Simulation summary

* SnMgS2 (space group P4/nmm), at 2 GPa: HSEsol theoretical band gap 0.95 eV